First-principles data

According to r2SCAN+rVV10, acetone adsorbed on α-cristobalite SiO2(101) with 2.4 OSiMe3 and 2.4 OH per nm² (coverage 0.61 per nm², intact) (remark: distant slab atoms move, so it may depend on the cell's size; one of several forms of this termination; at best metastable, as a reacted form is lower in r2SCAN+rVV10) has a minimum H-bond length, surface O-H···O (H···acceptor distance) of 1.72 Å, a largest C-C bond length change upon adsorption of -0.018 Å and a largest change in carbon-oxygen bond length on adsorption of 0.014 Å.